orthorhombic CoCu3Ni2P3 (Amm2), (010) biaxial strain, ε = -1.5%
functional: PBE
a-axis length: 3.475 Å
length of lattice vector b: 10.45 Å
unit-cell edge length c: 5.822 Å
mass per unit volume: 7.226 g/cc
mean nearest-neighbour distance: 2.292 Å
shortest bond length from P to its first coordination sphere: 2.211 Å

triclinic F12MnSb2 (P-1)
functional: r2SCAN+rVV10
magnetic moment per atom: 0.33 μB/atom

tetragonal Hf2Li (I4/mmm)
functional: r2SCAN+SOC
formation energy per atom: 0.17 eV atom⁻¹

SnGeSe2 (Cmc21)
functional: LDA
average volume per atom: 24.0 Å3/atom

BiSb5Te9, free-standing 2D crystal, uniaxial strain of +1% in the sheet plane, transverse to the shortest primitive vector
functional: PBE
a-axis length: 4.319 Å
length of lattice vector b: 22.77 Å
mean nearest-neighbour distance: 3.056 Å
vertical height h between the lowest and highest atoms: 7.462 Å
shortest bond length from Sb to its first coordination sphere: 3.004 Å
maximum first-shell bond length around antimony: 3.237 Å

rhombohedral AlIn2O6Sc (R3), (0001) biaxial strain, ε = +2.4%
functional: PBEsol
ε_zz (z normal to the (0001) plane): -2.078 %

monoclinic MoNbSi8W2 (P2/m), (010) biaxial strain, ε = +0.5%
functional: PET-OMAD-S (machine-learned potential)
average volume per atom: 13.7 Å3/atom

rhombohedral Ti3W (R-3m)
functional: PBE
calculated E_gap: 0.00 eV

tetragonal O6PbRu2Sr (P4mm)
functional: SevenNet-0 (machine-learned potential)
remark: without LO-TO splitting
top zone-centre optical mode: 493 cm-1

MoNbS3Se, free-standing 2D crystal
functional: PBE
remark: doubtful
work function φ: 5.97 eV

Sc2Tl (P63/mmc)
functional: PW91
remark: doubtful: it includes the strain energy of another functional's geometry
formation energy per atom: -0.28 eV atom⁻¹

LiFeNO4 (Pnma)
functional: LDA
remark: not the ground state
formation energy per atom: -1.23 eV atom⁻¹

monoclinic Al2GaInO6 (Cm), (010) biaxial strain, ε = +0.75%
functional: LDA
average volume per atom: 10.6 Å3/atom

WTe2, sheet
functional: r2SCAN+rVV10
ionization potential (IP): 4.88 eV

tetragonal HfO8Si2Zr (I-4m2), -4.5% equibiaxial strain in (110), other strain components zero
functional: PBE
electron effective mass m*: 1.48 mₑ

In2CS (P3m1), +2% biaxial strain in the (0001) plane, other dimensions held
functional: PBEsol
mean nearest-neighbour distance: 2.292 Å
shortest bond length from S to its first coordination sphere: 2.571 Å
maximum first-shell bond length around sulfur: 2.779 Å